DFT results

## HfZr2Co (Cmc21)
HSE12s results
computed band gap: 0.0 eV

## tetragonal Zr₂AuAg(100) surface (I4/mmm, No. 139), film thickness 6.3 Å
r²SCAN results
surface energy: 1.5 J/m2

## orthorhombic TaMoCo₅Al (Amm2, No. 38)
AM05 results
density of states within about 0.4 eV of the Fermi level: 0.871 states/eV per atom

## orthorhombic MnAu₅Zn₂ (Pbam, No. 55), neutral Au-site vacancy (site 1 of 3), 32 atoms per supercell
r²SCAN results
mean outward shift of the defect site's first shell of neighbours: -0.069 Å
largest shift of a host atom: 0.180 Å

## Ga6PAs5 (P-4m2), neutral Ga vacancy (site 1 of 3), 24-atom cell, from the pure elements
r²SCAN results
formation energy: 3.8 eV

## tetragonal NaMg₂InSe₄ (I4̄2m, No. 121), Pb on the In site, 1-in-5 replacement
DFT-LDA results
remark: doubtful: the moment doesn't fit the electron count, so bands are partly filled on this k-mesh
net spin moment of the cell: 0.754 μB
largest spin moment on one atom: 0.091 μB

## tetragonal Ti₃WRu₂(110) surface (P4/mmm, No. 123), film thickness 6.5 Å
HSE results
density of states within about 0.2 eV of the Fermi level: 0.760 states/eV per atom

## trigonal PbSnS₂ (P3m1, No. 156), In on the Pb site, 1-in-9 replacement
rVV10 results
density of states within about 0.4 eV of the Fermi level: 0.130 states/eV per atom

## monoclinic ordered PtSe₁.₅Te₀.₅ (C2/m, No. 12), 2D slab, 2-layer
DFT-LDA results
ionization potential: 4.9 eV

## tetragonal WFeIr₂ (I4/mmm, No. 139)
GGA-PBEsol results
formation energy: -0.2 eV/atom

## tetragonal In₂Sn₂BiSb (P4̄m2, No. 115)
GGA-PBEsol results
volume: 32 Å³/atom

## tetragonal La₂Rh₃ZnP₄ (P4̄m2, No. 115)
r²SCAN results
lattice constant a: 4.222 Å
lattice constant c: 9.682 Å

## monoclinic In₅GaN₃PAs₂ (Cm, No. 8)
MS-B86bl results
remark: doubtful: it includes the strain energy of another functional's geometry
energy of mixing from In6N3PAs2 and Ga6N3PAs2 in the P31m structure: -39.87 meV/atom

## cubic Ni₃Sb (Pm3̄n, No. 223), Bi on the Sb site, 1-in-8 replacement
HSE results
substitution energy: 1.1 eV

## orthorhombic Sr₂CdAs₂(100) surface (Cmc2₁, No. 36), film thickness 6.6 Å
DFT-LDA results
remark: doubtful: it includes the strain energy of another functional's geometry
surface energy: 1.1 J/m2

## hexagonal CoNi₂InSb(112̄0) surface (P6̄m2, No. 187), film thickness 8.2 Å
r²SCAN results
mean distance to the nearest neighbour: 2.478 Å
distance between the film's outermost nuclei: 6.660 Å
shortest distance between two atoms: 2.398 Å

## RuFeIr4 (Pmmm), (110) surface, 6.5 Å film
HSE03 results
magnetic moment: 0.6 μB/atom

## rhombohedral Co₃NiAl₃(112̄0) surface (R3m, No. 160), film thickness 5.3 Å
GGA-PBEsol results
mean distance to the nearest neighbour: 2.356 Å
distance between the film's outermost nuclei: 4.457 Å
shortest distance between two atoms: 2.296 Å

## Nb5Ru (P4/mmm), neutral Nb vacancy (site 1 of 3), 24-atom cell
HSE results
density of states within about 0.4 eV of the Fermi level: 0.629 states/eV per atom

## rhombohedral KBiSTe (R3m, No. 160), neutral Bi on the S site, 28 atoms per supercell
r²SCAN results
mean outward shift of the defect site's first shell of neighbours: 0.196 Å
largest shift of a host atom: 0.356 Å

## RbSb2Se4 (P-1), (001) surface, 9.3 Å film
GGA-PBEsol results
computed band gap: 1.6 eV

## tetragonal HfTiCu₃ (P4/nmm, No. 129)
DFT-LDA results
remark: doubtful: it includes the strain energy of another functional's geometry
formation energy: -0.1 eV/atom

## monoclinic LaZrTe₃ (C2/m, No. 12), neutral Te-site vacancy (3-fold site), 30-atom simulation cell, with respect to the elemental phases
GGA-PBEsol results
formation energy: 3.4 eV

## tetragonal ScAgTe₂(001) surface (P4̄2₁m, No. 113), film thickness 13.7 Å
HISS+SOC results
electron affinity: 3.9 eV